Computed values

Calculations on interstitial O at the (9 -5 -4 -3)/(-3 8 -5 -7) asymmetric grain boundary (77°) of hcp Ru (number 85 of 116 candidate sites, most stable first, ranked by a machine-learned force field, solute areal density 1.09 nm⁻²) with GGA-PBEsol (remark: not checked against measurements; may depend on the cell's size) yield an impurity segregation energy from the most stable site in the ruthenium bulk (negative if the impurity is bound) of -0.45 eV.